Calculated properties

Within Boltzmann equation in PET-MAD, on a structure that the potential relaxed and DFT didn't, CuScSe₂ [P3m1, No. 156] (temperature: 300) is found to have a direction-averaged lattice thermal conductivity at 300 K from the phonon BTE with a machine-learning interatomic potential of 3.89 W/m-K, a κph at 300 K along the most thermally conductive direction, from the BTE using a machine learning potential (MLP) of 4.34 W/m-K, a lattice thermal conductivity along the least conductive direction at 300 K (BTE, machine-learned potential) of 3.00 W/m-K, a κL,max/κL,min at 300 K (MLIP, BTE) of 1.45, a mean phonon thermal conductivity κph at 300 K for isotopically pure material (Boltzmann transport, machine-learned force field) of 3.92 W/m-K and a mean frequency-normalised phonon linewidth at 300 K from MLIP-based Boltzmann transport of 3.00 %.